First-principles data

cubic Mg3 Te4 Zn1 (space group No. 215), biaxial ε<sub>∥</sub> = +1.5%, (111) plane by DFT-PBEsol → volume 33 Å³ per atom
monoclinic Au2 K1 Te2 Tl1 (space group No. 12) by DFT-r2SCAN → lattice constant a 8.133 Å, lattice constant b 4.713 Å, lattice constant c 9.661 Å, density 8.006 g/cm³, mean distance to the nearest neighbour 3.009 Å, mean distance from K to its 12 nearest neighbours 3.673 Å